{"formula": "Co at the Σ17 (410)[001] symmetric tilt grain boundary in fcc Cu", "case": "substituting on the most compressed Cu site, one solute atom per 0.79 nm²", "xc": "DFT (r2SCAN)", "remark": "this method missed its lab check", "segregation energy ΔE_seg from a bulk Cu substitutional site (negative if bound) [eV]": 0.10}